{"compound": "CaO6Sn2Sr", "space_group": "P4/mmm", "method": "LAK", "calculated direct gap Eg,dir [eV]": 3.395}
{"compound": "zinc-blende GeSn", "system": "-0.5% uniaxial strain along [111]", "method": "PBE", "length of lattice vector a [Å]": 6.208, "crystal density [g/cm^3]": 5.311, "avg. NN distance rNN [Å]": 2.685, "smallest first-neighbour distance of tin [Å]": 2.685, "longest Sn–neighbour distance in the first coordination sphere [Å]": 2.689, "mean transverse strain ε_trans [%]": 0.105}
{"compound": "BeCd2MgSe4", "space_group": "Pmm2", "method": "LDA", "hole effective mass mh* harmonically averaged over directions [m₀]": 0.271}
{"compound": "Sb4Sn3", "space_group": "P63/m", "method": "AM05", "remark": "doubtful: it includes the strain energy of another functional's geometry", "formation enthalpy [eV atom⁻¹]": 0.21}